First-principles data

SiC (No. 186), primary knock-on silicon atom, polytype 4H, PKA site: one of the inequivalent sites, coordination: 4 C, cell: 192 atoms, 0 K, recoil angle: ~3° to [0001] and 3° to a bonded neighbor's direction, impact parameter: 0.1 Å to C at 1.9 Å along the recoil axis, recoil energy: 61.6 eV, one trajectory by r2SCAN molecular dynamics -> ΔE_pot at 414.27 fs (relative to the pristine crystal) 17.00 eV, ΔE_pot at 621.47 fs (relative to the pristine crystal) 13.34 eV
InGaZnO4, recoiling O atom, layered, Ga/Zn-ordered structure, axes b < a < c, bonded to 2 Ga and 2 Zn, 182-atom cell at 0 K, kicked about 3° off [010], 33° from pointing at a bonded neighbour, on a line that passes 0.2 Å from the O atom 3.3 Å ahead, one trajectory after a recoil of 17.2 eV by PBEsol on r2SCAN geometries (remark: not checked against measurements; may be off, as a trajectory didn't conserve energy well; may depend on the k-points and the cell's size) -> excess potential energy ΔE_pot over the pristine lattice at the trajectory's highest-energy snapshot 11.62 eV
WSe2, primary knock-on selenium atom, 2H, bonded to 3 W, 150-atom periodic cell, 0 K, lattice optimised with r2SCAN+rVV10, PKA direction about 3° off a bond, pointed at that neighbour, 3° from the closest bond, 46° off the c axis, path 0.1 Å from the W atom lying 2.5 Å ahead, ER = 35.7 eV (single run) by r2SCAN molecular dynamics -> ΔE_pot at 6.09 fs (relative to the pristine crystal) 3.95 eV, ΔE_pot at 8.71 fs (relative to the pristine crystal) 10.27 eV, ΔE_pot at 13.79 fs (relative to the pristine crystal) 25.97 eV, ΔE_pot at 20.2 fs (relative to the pristine crystal) 12.29 eV, ΔE_pot at 27.2 fs (relative to the pristine crystal) 4.93 eV, ΔE_pot at 42.1 fs (relative to the pristine crystal) 9.19 eV
MoS2, primary knock-on sulfur atom, 2H, bonded to 3 Mo, 150-atom periodic cell, 0 K, lattice optimised with r2SCAN+rVV10, PKA direction about 3° off a bond, pointed at that neighbour, 3° from the closest bond, 47° off the c axis, path 0.1 Å from the Mo atom lying 2.4 Å ahead, ER = 24.8 eV (single run) by r2SCAN molecular dynamics -> ΔE_pot at 3.71 fs (relative to the pristine crystal) 2.22 eV, ΔE_pot at 5.69 fs (relative to the pristine crystal) 6.56 eV, ΔE_pot at 7.98 fs (relative to the pristine crystal) 14.77 eV, ΔE_pot at 12.42 fs (relative to the pristine crystal) 15.25 eV, ΔE_pot at 18.01 fs (relative to the pristine crystal) 3.32 eV, ΔE_pot at 26.26 fs (relative to the pristine crystal) 6.06 eV
MgO (No. 225), primary knock-on magnesium atom, one 74 eV recoil event along [-1 0.09 0.76] in a 184-atom cell at 0 K, 6-fold coordinated by O, launched 37° from the vector to a bonded neighbour, initial line of flight passing 0.5 Å from the Mg atom 2.9 Å ahead by HSE06 on r2SCAN geometries (remark: not checked against measurements) -> excess potential energy ΔE_pot over the pristine lattice at the trajectory's highest-energy snapshot 44.09 eV
GaP (F-43m), recoiling Ga atom, bonded to 4 P, 144-atom cell at 0 K, kicked along [-1 0.15 0.55], 46° from pointing at a bonded neighbour, on a line that passes 1.1 Å from the P atom 4.4 Å ahead, one trajectory after a recoil of 27.1 eV by PBEsol on r2SCAN geometries (remark: not checked against measurements) -> excess potential energy ΔE_pot over the pristine lattice at the trajectory's highest-energy snapshot 17.08 eV
WS2, primary knock-on tungsten atom, 2H phase, CN = 6 (S), 150-atom supercell, T = 0 K, r2SCAN+rVV10 lattice parameters, v₀ ∥ [-1 0.52 0.48 0.11], 36° from a bond axis, miss distance 0.9 Å to the W atom 3.0 Å ahead, single MD trajectory, 35.7 eV PKA by r2SCAN molecular dynamics -> ΔE_pot at 94.41 fs (relative to the pristine crystal) 21.02 eV, ΔE_pot at 140 fs (relative to the pristine crystal) 24.95 eV, ΔE_pot at 210.35 fs (relative to the pristine crystal) 24.64 eV, ΔE_pot at 314.52 fs (relative to the pristine crystal) 22.01 eV, ΔE_pot at 471.14 fs (relative to the pristine crystal) 21.52 eV, ΔE_pot at 704.32 fs (relative to the pristine crystal) 18.14 eV
AlF3, primary knock-on aluminum atom, α-AlF3, CN = 6 (F), 176 atoms, 0 K, knock-on ~3° from [11-20], 38° from the closest bond, miss distance 0.2 Å to the Al atom 4.8 Å in front, one MD run with 61.6 eV PKA energy by r2SCAN molecular dynamics -> ΔE_pot at 3.22 fs (relative to the pristine crystal) 6.06 eV, ΔE_pot at 4.87 fs (relative to the pristine crystal) 11.38 eV, ΔE_pot at 7.2 fs (relative to the pristine crystal) 11.40 eV, ΔE_pot at 10.96 fs (relative to the pristine crystal) 13.57 eV, ΔE_pot at 16.43 fs (relative to the pristine crystal) 28.96 eV, ΔE_pot at 24.02 fs (relative to the pristine crystal) 28.35 eV
AlSb (No. 216), primary knock-on aluminum atom, one simulation of a primary knock-on atom with 4 bonds to antimony, 0 K cell of 144 atoms, launched with 13.1 eV roughly 3° off [111] and 3° from head-on toward a bonded neighbor, launch line passing 0.1 Å from the antimony atom 2.7 Å ahead by r²SCAN (remark: not checked against measurements) -> excess potential energy ΔE_pot over the pristine lattice at the trajectory's highest-energy snapshot 11.21 eV
ordered In0.5Ga0.5As, primary knock-on arsenic atom, CuAu-ordered zinc blende, struck atom bonded to 2 Ga and 2 In, 144-atom supercell at 0 K, kick about 3° off [-1-1-1] and 2° off the nearest bond, aimed 0.1 Å wide of the In atom 2.6 Å ahead, single trajectory following a 11.9 eV recoil by PBEsol on r2SCAN geometries (remark: not checked against measurements) -> excess potential energy ΔE_pot over the pristine lattice at the trajectory's highest-energy snapshot 8.55 eV
Si2N2O, primary knock-on oxygen atom, sinoite structure, axes c < b < a, PKA bonded to 2 Si, 200-atom supercell, 0 K, recoil about 3° off [001] and 79° from the nearest bond direction, impact parameter 0.2 Å to the O atom 4.8 Å ahead, single trajectory at 17.2 eV PKA energy by r²SCAN (remark: not checked against measurements; may be off, as a trajectory didn't conserve energy well) -> excess potential energy ΔE_pot over the pristine lattice at the trajectory's highest-energy snapshot 14.02 eV
Sb2Te3, primary knock-on antimony atom, tetradymite, 140-atom cell, T = 0 K, lattice relaxed with r2SCAN+rVV10, knock-on atom with 6 Te neighbours, direction about 3° from pointing straight at one of them, 3° from pointing straight at a bonded neighbour, 54° to the c axis, 0.1 Å miss distance from the Te atom 3.0 Å ahead, one MD trajectory, recoil energy 14.3 eV by r2SCAN molecular dynamics -> ΔE_pot at 7.56 fs (relative to the pristine crystal) 0.38 eV, ΔE_pot at 9.96 fs (relative to the pristine crystal) 0.74 eV, ΔE_pot at 17.44 fs (relative to the pristine crystal) 3.26 eV, ΔE_pot at 23.12 fs (relative to the pristine crystal) 6.37 eV, ΔE_pot at 34.91 fs (relative to the pristine crystal) 5.61 eV, ΔE_pot at 51.77 fs (relative to the pristine crystal) 1.87 eV
InP (No. 216), primary knock-on phosphorus atom, struck atom bonded to 4 In, 14.3 eV transferred, single event, 144 atoms per cell, 0 K, initial momentum along [-0.2 -1 -0.57], 29° off the direction to a bonded atom, In lying 2.2 Å downrange at a lateral offset of 1.2 Å by HSE06 on r2SCAN geometries (remark: not checked against measurements) -> excess potential energy ΔE_pot over the pristine lattice at the trajectory's highest-energy snapshot 12.54 eV
AlAs (No. 216), primary knock-on aluminum atom, one 17.2 eV recoil event along [1 1 0.17] in a 144-atom cell at 0 K, 4-fold coordinated by As, launched 28° from the vector to a bonded neighbour, initial line of flight passing 0.5 Å from the Al atom 4.0 Å ahead by r2SCAN molecular dynamics -> ΔE_pot at 36.48 fs (relative to the pristine crystal) 6.61 eV, ΔE_pot at 54.83 fs (relative to the pristine crystal) 11.08 eV, ΔE_pot at 81.4 fs (relative to the pristine crystal) 11.37 eV, ΔE_pot at 123.01 fs (relative to the pristine crystal) 13.58 eV, ΔE_pot at 184.17 fs (relative to the pristine crystal) 11.08 eV, ΔE_pot at 273.57 fs (relative to the pristine crystal) 9.11 eV
GaSb (No. 216), primary knock-on gallium atom, struck atom bonded to 4 Sb, 24.8 eV transferred, single event, 144 atoms per cell, 0 K, initial momentum along [-1 0.15 0.55], 46° off the direction to a bonded atom, Sb lying 4.9 Å downrange at a lateral offset of 1.2 Å by r2SCAN molecular dynamics -> ΔE_pot at 59.18 fs (relative to the pristine crystal) 10.42 eV, ΔE_pot at 86.93 fs (relative to the pristine crystal) 9.18 eV, ΔE_pot at 131.98 fs (relative to the pristine crystal) 14.34 eV, ΔE_pot at 193.94 fs (relative to the pristine crystal) 17.63 eV, ΔE_pot at 291.44 fs (relative to the pristine crystal) 17.57 eV, ΔE_pot at 433.94 fs (relative to the pristine crystal) 14.66 eV